Simulation summary

KSbZn (P-6m2), In at the Zn position, 1 of 8 replaced by LDA (remark: doubtful: it includes the strain energy of another functional's geometry) => ΔE_sub 0.66 eV
O6Pt2RhZn (Cmmm) by r²SCAN => a-axis lattice constant 7.096 Å, lattice parameter b 10.02 Å, c-axis length 3.125 Å
ordered AlP0.6As0.2Sb0.2 (R3m), Ge at the P position (site 2 of 3), 1 of 12 replaced by HSE => calculated energy gap between occupied and unoccupied states 0.000 eV
cubic BaZrO3 (Pm-3m), Cs substituting for Ba, 1 in 8 by r²SCAN => a-axis lattice constant 4.214 Å, avg. dopant–NN distance (12 neighbors) 3.076 Å, change in average atomic volume 0.639 %
GdTe3, Se at the Te position (6-fold site) in a sheet, 1 of 24 replaced by r²SCAN (remark: doubtful) => workfunction 4.92 eV
Gd2Ge2O7 (C2/m), neutral O vacancy defect (site 3 of 3), 33-site supercell by DSH => calculated width of the largest electronic gap close to EF 5.512 eV, calculated energy gap between occupied and unoccupied states 5.512 eV, total spin moment ms of the cell 42 μ_B, maximum local spin moment 6.979 μ_B
Au4Ta (C2/m), neutral H interstitial, 30-atom supercell, Au-rich conditions by TM (remark: doubtful: it includes the strain energy of another functional's geometry) => energy of formation 0.81 eV
BiMg2O6Rh (R3), Co at the Rh position, 1 of 4 replaced by r²SCAN => a-axis lattice constant 5.239 Å, c-axis length 14.01 Å, avg. dopant–NN distance (6 neighbors) 1.954 Å, change in average atomic volume -1.425 %
alpha-CuI2O6, F at the O position (site 3 of 6), 1 of 24 replaced by r²SCAN => a-axis lattice constant 5.610 Å, lattice parameter b 5.064 Å, c-axis length 9.333 Å, avg. dopant–NN distance (2 neighbors) 2.083 Å, change in average atomic volume 0.098 %
Ba3AlSb2O9 (P-3m1), S substituting for O (next to 2 Sb), 1 in 18 by HSE => ΔE_sub 3.71 eV
CoCu4, (0001) film, approx. thickness: 10 Å, orientation: {111} (parent cubic basis), substitution: Fe for outermost Cu by HSE => average DOS within approximately ±0.2 eV of the Fermi level 0.366 states/eV per atom, spin polarization near the Fermi level -38.28 %, maximum local spin moment 3.203 μ_B
C1b MnNiSb(110) surface, 8.2-Å-thick slab by LDA => average DOS within approximately ±0.2 eV of the Fermi level 0.461 states/eV per atom, spin polarization near the Fermi level 28.14 %, maximum local spin moment 3.904 μ_B